Calculated properties

## cubic RhAl (rhodium aluminide) (space group No. 221), scandium diffusing by the vacancy mechanism, Rh-site substitutional–vacancy pair, vacancy also on the Rh site
DFT-r2SCAN results
remark: this method missed its lab check; may not be converged with the cell's size; an upper bound
activation energy of diffusion at a fixed vacancy concentration: 3.55 eV

## hexagonal NbSi2 (niobium disilicide) (space group No. 180), gallium diffusing by the vacancy mechanism, Si-site substitutional–vacancy pair, vacancy also on the Si site
PBEsol on r²SCAN geometries results
remark: the same calculation in r2SCAN missed its lab check
activation energy of diffusion at a fixed vacancy concentration: 0.72 eV

## cubic RuSi (ruthenium monosilicide) (space group No. 221), copper diffusing by the vacancy mechanism, Ru-site substitutional–vacancy pair, vacancy also on the Ru site
DFT-r2SCAN results
remark: this method missed its lab check; an upper bound
activation energy of diffusion at a fixed vacancy concentration: 3.62 eV

## hexagonal MoC (molybdenum monocarbide) (space group No. 187), palladium diffusing by the vacancy mechanism, Mo-site substitutional–vacancy pair, vacancy also on the Mo site
PBEsol on r²SCAN geometries results
remark: the same calculation in r2SCAN missed its lab check
activation energy of diffusion at a fixed vacancy concentration: 2.67 eV